DFT results

r²SCAN predicts that Y2Ag2HfZrS8 (No. 12) has a volume of 23.5 Å³/atom.
GGA-PBEsol predicts that Ti2N2O (No. 164) (remark: doubtful: the gap is so narrow that the bands may be inverted) has a mean electron effective mass of 0.68 m_e.
GGA-PBEsol gives Ta2O5 (C2/m) (+4.5% shear strain between [001] and [010]) a median energy of the optical transitions of 7.032 eV, an energy relative to the unstrained cell of 2.318 meV/atom and a shear stress of 0.932 GPa.
r²SCAN gives AgVS2 (No. 194) a volume of 17.4 Å³/atom.
PET-OMat-S (machine-learned potential) predicts that WNi2 (No. 139) (using the NbNi2 cell parameters) has an elastic constant C11 of 175.2 GPa, an elastic constant C12 of 233.2 GPa, an elastic constant C13 of 134.3 GPa, an elastic constant C33 of 349.0 GPa and an elastic constant C44 of 90.95 GPa.
LDA+U gives MnRhCl6 (No. 5) (parallel magnetic moments) a net magnetic moment of 0.50 μB/atom.
MACE-MPA-0+D3(BJ) (machine-learned potential) predicts that CaLa2O4 (No. 227) has a shear modulus (Hill average) of 38.41 GPa, a Young's modulus (Hill average) of 100.9 GPa, an elastic constant C11 of 132.5 GPa, an elastic constant C12 of 68.83 GPa, an elastic constant C44 of 43.53 GPa and a Poisson's ratio (Hill average) of 0.313.
HSE predicts that Zn4SSe2Te (Pmm2) (at 4 GPa) has a calculated band gap of 1.96 eV.
HISS gives Co4Au (No. 87) (non-spin-polarized) (remark: doubtful: it includes the strain energy of another functional's geometry) an energy relative to the ferromagnetic start of 1762 meV per Co atom.
PBEsol+U predicts that U3O8 (Cmmm) has a net magnetic moment of 0.18 μB/atom.
PET-OMat-S (machine-learned potential) predicts that ScPt5Sb (No. 123) (ε = +3.6% along [100], all other strain components zero) has an energy relative to the unstrained cell of 15.83 meV/atom and a uniaxial stress, positive in tension of 7.658 GPa.
PET-MAD-S 1.6 (machine-learned potential) predicts that Sr2CdAuZn4 (No. 6) has a bulk modulus of 48 GPa.
GGA-PBEsol gives Hf4Ni3Zn (P4/mmm) a density of states within about 0.2 eV of the Fermi level of 0.768 states/eV per atom, a shear modulus (Hill average) of 45.90 GPa, a Young's modulus (Hill average) of 125.2 GPa, an elastic constant C11 of 212.2 GPa, an elastic constant C12 of 123.8 GPa and an elastic constant C13 of 127.5 GPa.
HSE gives CuAgIn2S3Te (No. 8) a mean electron effective mass of 0.13 m_e.
DFT-LDA gives Hg2Mg2S3Te (No. 8) (remark: doubtful: it includes the strain energy of another functional's geometry) a formation energy of -0.73 eV/atom.
r²SCAN gives Ga6AsP5 (No. 21) (ε = +1.6% along [010], all other strain components zero) a calculated band gap of 1.75 eV.
AM05 gives U2N2Te (No. 164) a net magnetic moment of 0.75 μB/atom.
MS0 gives Nb2Ga (No. 139) (using the Nb2Sn cell parameters) a density of states within about 0.2 eV of the Fermi level of 1.064 states/eV per atom and a mean Fermi velocity of 2.548 10⁵ m/s.
GGA-PBEsol gives Cs2PbZn2S4 (C2/m) (+1.6% biaxial strain in the (001) plane, other dimensions held) a mean electron effective mass of 0.48 m_e.
GGA-PBEsol predicts that CdMnSSe (No. 25) (antiferromagnetic order between adjacent (010) planes) has a largest spin moment on one atom of 4.084 μB and an energy relative to the ferromagnetic start of -191.9 meV per Mn atom.
HSE12s gives LiCuHgSiS4 (No. 82) a mean electron effective mass of 0.25 m_e.
r²SCAN predicts that Zr6ZnSb2 (No. 189) (P = 3 GPa) has a volume of 21.4 Å³/atom.
GGA-PBEsol gives UCu4Al8 (No. 139) a density of states within about 0.4 eV of the Fermi level of 0.694 states/eV per atom, a spin polarisation near the Fermi level of 50.23 % and a largest spin moment on one atom of 2.193 μB.
r²SCAN predicts that FeCoNi5 (No. 44) has a density of states within about 0.2 eV of the Fermi level of 0.996 states/eV per atom, a spin polarisation near the Fermi level of -71.13 % and a largest spin moment on one atom of 2.876 μB.
PET-OMat-S (machine-learned potential) predicts that HfRu5Al4 (P4/mmm) (at 5 GPa) has a volume of 14.0 Å³/atom.
r2SCAN+rVV10 gives Sc2Te2S (R-3m) a calculated smallest direct gap of 1.120 eV.
TM predicts that Pt5Au3 (No. 166) (remark: doubtful) has a density of states within about 0.2 eV of the Fermi level of 0.828 states/eV per atom.
PET-MAD-S 1.6 (machine-learned potential) gives CdSn4Se5 (No. 139) a formation energy of -0.46 eV/atom.
HSE gives LaCu3P2 (No. 164) (remark: doubtful: it includes the strain energy of another functional's geometry) a formation energy of -0.71 eV/atom.
MACE-MPA-0 (machine-learned potential) gives AuNi4 (No. 71) a bulk modulus of 178 GPa.
PET-OMat-S (machine-learned potential) gives La4InSnGe4 (No. 83) an elastic constant C44 of 40.77 GPa, a Poisson's ratio (Hill average) of 0.299, a longitudinal speed of sound in a polycrystal of 3.705 km/s, a transverse speed of sound in a polycrystal of 1.983 km/s and an elastic Debye temperature of 220.9 K.
GGA-PBEsol predicts that La3LuCo4Sn2 (Amm2) (at 3 GPa) has a net magnetic moment of 0.11 μB/atom.